DFT results

formula & space group & case & method & remark & result \\
\hline
β-Si3N4(0001) with 6.0 NH2 and 6.0 NH per nm² & - & reaction N-H* + SnMe(NMe2)3 → N-SnMe(NMe2)2* + HNMe2 (first ligand exchange), 1.50 nm² cell & HSE06-D3(BJ)//r2SCAN+rVV10 & - & lowest unoccupied level of the slab (after the step, with any gaseous product gone, relative to vacuum) -0.86 eV \\
the reaction HCOOH* → CHOH* + O* on Ir(211) precovered with 1.6 (MeCp) per nm² & - & 1.82 nm² cell & harmonic transition-state theory on r2SCAN+rVV10//rev-vdW-DF2 & the same calculation in rev-vdW-DF2 missed its lab check on clean surfaces' barriers; any barrier to entering the layer is left out & log10 of the reaction probability per collision from the gas (300 °C, if the layer doesn't block it) 0.0 \\
a-Hf$_2$Si$_2$O$_5$N$_2$ & - & reaction Si-O + NH3 → Si-NH2 + H-O of one molecule with one Si-O bond, a single Si–O bond of 1.59 Å picked for a low-lying TS, where the attacked Si has 3 O and 1 N neighbours and the leaving O has 1 Si and 1 Hf, inclined at 132° to the bond & PBE0-D3(BJ) on r2SCAN+rVV10 geometries & barely checked against measurements; a learned potential made the glass; other bonds change too; probably about 0.2 eV too low, to judge by coupled cluster on molecules; the search is unsure in glasses with a metal; the highest of 3 saddles; includes the molecule's move from another atom, where it may react more easily & activation barrier (from the molecule's lowest state beside the bond) 1.88 eV \\
Mo(110) with 0.5 ML O in threefold hollows, (2×1) & - & band of the antisymmetric deformation of CH3 bonded to N (3 modes per cell) at the reacting site after the step SiMe3(NMe2) → SiMe3* + NMe2*, cell area 1.1 nm² & GGA-PBEsol & such values missed their lab check in r2SCAN+rVV10; the product may have lower forms & harmonic wavenumber (intensity-weighted mean) 1411 cm-1 \\
the gas-phase dissociation Nb(O)HEt2⁻ (rearranged) → NbHEt2 + O⁻ & - & - & ωB97M-V//ωB97X-D3(BJ) & not checked against measurements; unsure, as CCSD(T) disagrees & dissociation energy at 0 K 7.00 eV \\
elementary step WF$_6$* + Zn* → WF$_5$* + ZnF* on W(110) & - & - & optB88-vdW//rev-vdW-DF2 & the same calculation in rev-vdW-DF2 missed its lab check; an adsorbed state has a lower form, perhaps behind a barrier; only an estimate, as no saddle converged; further bonds break past the saddle & activation barrier from the separately adsorbed reactants 0.13 eV \\
monoclinic HfO$_2$ & P2$_1$/c & Ti–N defect pair (Ti$_\text{Hf}$–N$_\text{i}$), net magnetization 1 μB (q = -2), 0 μB (q = -3), metastable geometry for q = -2 & HISS & one charge is never the lowest (negative U); the same atoms are lower as another defect; the host also self-traps holes; such values missed their lab check & emission width at 0 K (hole capture at charge -3) 0.55 eV \\
B–O bond breaking by HF$_2$⁻(aq) in the B(OH)$_2$-OSi(OH)$_3$ cluster model of borosilicate glass & - & 1 M etchant, 4 more waters treated explicitly, associative channel & ωB97M-V/SMD//B3LYP-D4 & this method missed its lab check & electronic energy of the reactant complex relative to the separated reactants -59.9 kJ/mol; electronic energy of the first transition state relative to the separated reactants (B-F forms and H transfer) -37.8 kJ/mol; electronic energy of the intermediate relative to the separated reactants (adduct) -68.2 kJ/mol; electronic energy of the second transition state relative to the separated reactants (B-O breaks and H transfer) -39.6 kJ/mol; electronic energy of the product complex relative to the separated reactants -55.3 kJ/mol \\
monoclinic Ga$_2$O$_3$ & - & Li–S defect pair (Li$_\text{Ga}$–S$_\text{O}$), charge -1, spin 1/2, on the Ga site with 4 O at a mean 1.84 Å and the O site with 3 Ga at a mean 1.91 Å, about Cs symmetry, nucleus: O with 4 Ga at 1.87 to 2.09 Å, 3.03 Å from the atom with the most spin, mean of 2 alike & PBEsol on HSE06 geometries & this charge is never the stable one & isotropic ¹⁷O hyperfine coupling a -5.33 MHz; axial ¹⁷O hyperfine coupling b (A∥ = a + 2b) -4.24 MHz; quadrupole coupling eQVzz/h of ¹⁷O -2.51 MHz; net spin on the atom (in its Voronoi cell) 0.027 electrons \\
aqueous oxidation of the Ge-Ge bond of Ge(OGeH3)2(GeH3)-GeH3 (a cluster model of germanium under its native oxide) by H2O2 & - & 3 additional explicit water molecules, 1 M etchant, stepwise oxidation & PBE0-D3(BJ)/SMD//B3LYP-D4 & this method missed its lab check; ωB97M-V's barriers for Ge and SiGe are far above those from measured etch rates & Gibbs energy barrier at 25 °C (largest rise from the reactants or any minimum reached first) 119.9 kJ/mol; log10 of the Eyring rate per bond in s⁻¹ (25 °C, 1 mol/L of etchant) -8.2 \\
cleavage of the Si–O bond by aqueous HF$_2$⁻ in the Si(OH)$_2$F-OSiH$_3$ cluster model of SiO$_2$ & - & no additional explicit waters, 1 M etchant, associative pathway & ωB97M-V/SMD//B3LYP-D4 & this method missed its lab check; with so few waters the separated reactants lie too high, so the etchant seems too reactive & Gibbs energy of the reactant complex relative to the separated reactants (25 °C) -10.7 kJ/mol; Gibbs energy of the first transition state relative to the separated reactants (Si-F forms, 25 °C) 5.6 kJ/mol; Gibbs energy of the intermediate relative to the separated reactants (adduct, 25 °C) -10.5 kJ/mol; Gibbs energy of the second transition state relative to the separated reactants (Si-O breaks and H transfer, 25 °C) 23.4 kJ/mol; Gibbs energy of the product complex relative to the separated reactants (25 °C) -27.4 kJ/mol \\
cubic Y$_2$O$_3$ & - & Ge–O defect pair (Ge$_\text{Y}$–O$_\text{i}$), charge 0, spin 1/2, on the Y site with 6 O at a mean 2.28 Å, about C1 symmetry, nucleus: O with 1 Ge at 1.81 Å and 3 Y at 2.33 to 2.44 Å, 4.92 Å from the atom with the most spin & HSE & this charge is never the stable one & principal ¹⁷O hyperfine value (smallest in size) -1.41 MHz; principal ¹⁷O hyperfine value (middle in size) -1.48 MHz; principal ¹⁷O hyperfine value (largest in size) -9.28 MHz; core-polarization part of the isotropic ¹⁷O hyperfine coupling 2.08 MHz \\